First-principles data

La3(BO3)S3 in No. 2
functional: r2SCAN + spin-orbit coupling
undoped Seebeck coefficient (900 K): -595 μV/K

ordered W0.75Mo0.25Te1.5Se0.5 in No. 156
functional: r2SCAN + spin-orbit coupling
remark: The undoped crystal's own electrons and holes change the coefficient by 10 μV/K or more up to 10¹⁹ per cm³ at 300 K, up to 10¹⁹ at 600 K and up to 10²⁰ at 900 K, and the second set's often at heavier doping and lower temperature too. Those values, of which some even have their sign reversed, hang on the gap, and on giving electrons and holes the same relaxation time. r2SCAN usually makes a gap too narrow. HSE06 gives these bands a gap of 0.30 eV
undoped Seebeck coefficient (c, 300 K): 351 μV/K

thorium diselenide in No. 62
functional: r2SCAN + spin-orbit coupling
remark: The undoped crystal's own electrons and holes change the coefficient by 10 μV/K or more up to 10¹⁸ per cm³ at 900 K, and the second set's often at heavier doping and lower temperature too. Those values hang on the gap, and on giving electrons and holes the same relaxation time. r2SCAN usually makes a gap too narrow. HSE06 gives these bands a gap of 1.03 eV
undoped Seebeck coefficient (a, 600 K): -20 μV/K
undoped Seebeck coefficient (a, 900 K): 14 μV/K
undoped Seebeck coefficient (c, 900 K): 8 μV/K

MgTiN2 in R-3m
functional: HSE06 + spin-orbit coupling
undoped Seebeck coefficient (a, 600 K): 61 μV/K

BaIr4S8 in No. 12
functional: r2SCAN + spin-orbit coupling
remark: The undoped crystal's own electrons and holes change the coefficient by 10 μV/K or more up to 10¹⁹ per cm³ at 900 K, and the second set's often at heavier doping and lower temperature too. Those values hang on the gap, and on giving electrons and holes the same relaxation time. r2SCAN usually makes a gap too narrow. HSE06 gives these bands a gap of 1.61 eV
undoped Seebeck coefficient (second, 900 K): -31 μV/K

thallium pentaphosphide in No. 26
functional: r2SCAN + spin-orbit coupling
remark: The undoped crystal's own electrons and holes change the coefficient by 10 μV/K or more up to 10¹⁸ per cm³ at 900 K, and the second set's often at heavier doping and lower temperature too. Those values hang on the gap, and on giving electrons and holes the same relaxation time. r2SCAN usually makes a gap too narrow. HSE06 gives these bands a gap of 1.67 eV
undoped Seebeck coefficient (600 K): -370 μV/K

CuNiSbS3 in No. 19
functional: r2SCAN + spin-orbit coupling
remark: The undoped crystal's own electrons and holes change the coefficient by 10 μV/K or more up to 10¹⁹ per cm³ at 600 K and up to 10²⁰ at 900 K, and the second set's often at heavier doping and lower temperature too. Those values hang on the gap, and on giving electrons and holes the same relaxation time. r2SCAN usually makes a gap too narrow
undoped Seebeck coefficient (600 K): 15 μV/K
undoped Seebeck coefficient (900 K): 27 μV/K

Sr2Zn2As3 in No. 12
functional: HSE06 + spin-orbit coupling
undoped Seebeck coefficient (third, 300 K): -890 μV/K

ordered InSe0.75S0.25 in No. 186
functional: HSE06 + spin-orbit coupling
undoped Seebeck coefficient (a, 600 K): -900 μV/K
undoped Seebeck coefficient (a, 900 K): -607 μV/K

K2CuVS4 in No. 70
functional: r2SCAN + spin-orbit coupling
remark: The undoped crystal's own electrons and holes change the coefficient by 10 μV/K or more up to 10¹⁸ per cm³ at 900 K, and the second set's often at heavier doping and lower temperature too. Those values hang on the gap, and on giving electrons and holes the same relaxation time. r2SCAN usually makes a gap too narrow. HSE06 gives these bands a gap of 2.29 eV
undoped Seebeck coefficient (a, 600 K): 556 μV/K
undoped Seebeck coefficient (b, 600 K): -293 μV/K

hexagonal Al4SiC4
functional: HSE06 + spin-orbit coupling
undoped Seebeck coefficient (900 K): -787 μV/K

ScRhSi2 in Pnma
functional: r2SCAN + spin-orbit coupling
remark: The undoped crystal's own electrons and holes change the coefficient by 10 μV/K or more up to 10²¹ per cm³ at 300 K, up to 10²¹ at 600 K and up to 10²¹ at 900 K, and the second set's often at heavier doping and lower temperature too. Those values hang on the overlap, and on giving electrons and holes the same relaxation time. HSE06 gives these bands no gap
undoped Seebeck coefficient (c, 300 K): 2 μV/K
undoped Seebeck coefficient (c, 900 K): -4 μV/K

Ca3Al2Ge2 in No. 71
functional: HSE06 + spin-orbit coupling
undoped Seebeck coefficient (b, 300 K): 4 μV/K
undoped Seebeck coefficient (b, 600 K): 8 μV/K

La3CuGeS7 in P63
functional: r2SCAN + spin-orbit coupling
undoped Seebeck coefficient (a, 900 K): -576 μV/K
undoped Seebeck coefficient (c, 900 K): -1135 μV/K

LiBeSb in No. 186
functional: HSE06 + spin-orbit coupling
undoped Seebeck coefficient (600 K): -28 μV/K

PdP2 in C2/c
functional: HSE06 + spin-orbit coupling
undoped Seebeck coefficient (600 K): -371 μV/K
undoped Seebeck coefficient (900 K): -228 μV/K